Computed values

compound & space group & functional & hole-band spin splitting [meV] & VB spin-splitting coefficient α [eV Å] & spin-orbit-induced spin splitting in the conduction band [meV] & spin-splitting parameter α of the conduction band [eV Å] \\
\hline
LaSbO4 & P21/c, No. 14 & r2SCAN + SOC & 0.00 & 0.00 & 0.00 & 0.00 \\